Simulation summary

AcWO₄ in No. 15 was studied in r2SCAN+U, where its energy offset ΔE to the next same-spin valence band equals 2.17 eV. Within r2SCAN+rVV10, C₁₈H₂₈CuN₆O₁₀ in No. 2 is found to have an energy offset ΔE to the next same-spin valence band of 1.06 eV and a separation of the valence-band edges of the two spin channels of 0.50 eV. Sr2VMoO6 in Cmme was studied in r2SCAN+U, where its energy offset ΔE to the next same-spin valence band equals 0.42 eV. Within r2SCAN+U, NiSnF4 in P-1 is found to have an energy offset ΔE to the next same-spin valence band of 0.02 eV. KBa₂CoO₄ in No. 139 was studied in r2SCAN+U, where its energy offset ΔE to the next same-spin valence band equals 0.43 eV. Within r2SCAN+U, Ca2NiRhO6 in P21/c is found to have an energy offset ΔE to the next same-spin valence band of 0.00 eV. Within r2SCAN+rVV10, LiInNpBr₆ in No. 163 is found to have an energy offset ΔE to the next same-spin valence band of 0.27 eV. Within r2SCAN+U, Na₂CuFeO₄ in No. 10 is found to have an energy offset ΔE to the next same-spin valence band of 0.04 eV. ZnNiPuO₆ in No. 15 was studied in r2SCAN+U, where its energy offset ΔE to the next same-spin valence band equals 0.00 eV. MoO(PO4) in P-1 was studied in r2SCAN+U, where its energy offset ΔE to the next same-spin valence band equals 0.07 eV. BaPd2F8 in C2/m was studied in r2SCAN, where its energy offset ΔE to the next same-spin valence band equals 0.03 eV. CaMn(PO₄)₂ in No. 12 was studied in r2SCAN+U, where its energy offset ΔE to the next same-spin valence band equals 0.16 eV. Within r2SCAN+rVV10, GdH₂Cl in No. 166 is found to have an energy offset ΔE to the next same-spin valence band of 1.58 eV. Ni₂Al₂Se₅ in No. 164 was studied in r2SCAN+rVV10, where its energy offset ΔE to the next same-spin valence band equals 0.00 eV. CrGe₂F₆ in No. 15 was studied in r2SCAN+U+rVV10, where its energy offset ΔE to the next same-spin valence band equals 0.00 eV. MnP2O8 in C2/c was studied in r2SCAN+U, where its energy offset ΔE to the next same-spin valence band equals 0.00 eV. RbMnI2Cl in P4/mmm was studied in r2SCAN+U+rVV10, where its energy offset ΔE to the next same-spin valence band equals 0.24 eV. Within r2SCAN, RbCuHF₆ in No. 1 is found to have an energy offset ΔE to the next same-spin valence band of 0.07 eV. K₃AgNi₂F₉ in No. 12 was studied in r2SCAN+U, where its energy offset ΔE to the next same-spin valence band equals 0.10 eV. CsSnMoF6 in Imma was studied in r2SCAN+U, where its energy offset ΔE to the next same-spin valence band equals 0.07 eV. TlCdNpCl₆ in No. 163 was studied in r2SCAN+rVV10, where its energy offset ΔE to the next same-spin valence band equals 0.00 eV and its separation of the valence-band edges of the two spin channels equals 1.90 eV. Within r2SCAN+U+rVV10, PbCrSn₂Cl₈ in No. 2 is found to have an energy offset ΔE to the next same-spin valence band of 0.61 eV. Within r2SCAN+U, Fe5Nb(PO4)6 in P1 is found to have an energy offset ΔE to the next same-spin valence band of 1.20 eV and a separation of the valence-band edges of the two spin channels of 0.45 eV. Within r2SCAN, NaPuO₄ in No. 14 is found to have an energy offset ΔE to the next same-spin valence band of 0.01 eV.